{"compound": "Bi2Nb2Te3Se5", "space_group": "Pm", "method": "DFT (LDA)", "remark": "doubtful: it includes the strain energy of another functional's geometry", "mixing energy relative to BiNbTe4 and BiNbSe4 in the Pmn21 structure [meV/atom]": 2.096}